1. Cu3PS2Se2 (space group Pmn21): GW (G₀W₀@r2SCAN) theoretical electronic band gap 1.48 eV
2. BBaIr (space group Cmce), recoil-free γ-ray resonance absorption by iridium-193: DFT-r2SCAN nuclear quadrupole splitting of Ir -8.37 mm/s, electric field gradient Vzz at Ir -53.8 ×10²¹ V/m², asymmetry parameter η of the Ir EFG tensor 0.23